Calculated properties

Ti7Ge in Pm-3 / HSE06 / formation energy -0.1 eV atom⁻¹
BaRuZnGe2 in I-4m2 / HSE06 / formation energy -0.3 eV atom⁻¹
Ga2SbBi in I-42d / r2SCAN+rVV10 / atomic volume 30 Å3/atom
Sc2HfN3 in Immm / PBEsol / density of electronic states g(E) within roughly 0.2 eV on either side of the Fermi level 0.176 states/eV per atom / Voigt–Reuss–Hill shear modulus 182.9 GPa / Hill-averaged Young's modulus 436.5 GPa / Hill-averaged Poisson ratio 0.193 / polycrystalline longitudinal sound velocity 7.913 km s⁻¹ / polycrystalline transverse sound velocity 4.880 km s⁻¹